Calculated properties

compound & functional & remark & result \\
\hline
gas-phase dissociative electron attachment e⁻ + GeMe2Cl → GeMe2⁻ + Cl & ωB97M-V//ωB97X-D3(BJ) & not checked against measurements & minimum energy thermochemically required for the reaction at 0 K 2.64 eV \\
the reaction Ta(CH3)2* → Ta(CH3)* + CH3* on Al-terminated Al3Ta(110) & r2SCAN+rVV10//rev-vdW-DF2 & the same calculation in rev-vdW-DF2 missed its lab check; the saddle has no imaginary mode on a rigid slab & barrier height from the adsorbed reactant to the transition state 0.87 eV \\